| crystal | case | theory | remark | quadrupolar coupling constant CQ for nitrogen-14 [MHz] |
|---|---|---|---|---|
| w-aluminum nitride | yttrium-vacancy pair (Y_Al–V_Al), charge -1, spin 1, about Cs symmetry, nucleus: N with 2 Al at 1.78 to 1.79 Å and 1 Y at 2.10 Å, 3.16 Å from the atom with the most spin | PBEsol on HSE06 geometries | the sign means little, as η is near 1 | 2.92 |